Calculated properties

Within r2SCAN, fluorine at the Σ5 [001](210) symmetrical tilt grain boundary in fcc copper (substituting for Cu, 1.17 solute atoms per nm²) is found to have a shortest F-Cu distance of 1.98 Å, a Bader charge of the F solute of -0.77 e and an expansion normal to the boundary, relative to the clean one of -0.02 Å.